DFT results

According to LDA, W2MoH3 [Cmcm] (remark: doubtful: it includes the strain energy of another functional's geometry) has an energy of mixing from WH and MoH in the P63/mmc structure of -1.689 meV/atom.